DFT results

Li5NCl2 (space group #71) was studied in GGA-PBEsol, where its average volume per atom equals 15.1 A^3/atom.